Crystal; Space group; Case; Functional; Remark; Result
diamond-cubic Ge; Fd-3m, No. 227; As_Ge–V_Ge center, spin state with total moment 1 μB for defect charge 0 and 0 μB for defect charge -1; DD-r²SCAN; "the spin is unsure; depends on the cell's size; from an extrapolated curve; such barriers missed their lab check, and real ones can be far lower"; classical capture barrier from the configuration-coordinate curves (hole capture at charge -1) 0.14 eV
Lu-doped monoclinic HfO2 (P21/c) with Lu on 6.25% of cation sites and charge-compensating vacancies on 1.56% of O sites; -; 0% biaxial strain relative to the polar phase's (111) plane, lowest-energy orientation for this phase, one Hf30Lu2O63 SQS cell; r²SCAN+rVV10; the monoclinic phase is strongly distorted; "effective coordination number of Lu 5.9; mean bond length of Lu 2.199 Å; effective coordination number of Hf 6.2; mean bond length of Hf 2.114 Å; effective coordination number of O 3.2; mean bond length of O 2.121 Å"